First-principles data

At the HSE06 hybrid DFT level, oxygen vacancy near the a-ZrO2/a-Al2O3 interface (a-Al2O3 side, 0.9 Å from interface 1, local coordination 2 Al + 1 Zr) (remark: one site in one model; includes a wider rearrangement of the stack; not converged with the cell's size; a lower structure may be missing; this method missed its lab check) shows an Et − Ev (+2/0), a-ZrO2 of 4.11 eV, a (+2/0) charge transition level below the CBM of amorphous ZrO2 of 0.96 eV, an Et − Ev (+2/0), a-Al2O3 of 4.13 eV and a (+2/0) charge transition level below the CBM of amorphous Al2O3 of 1.31 eV.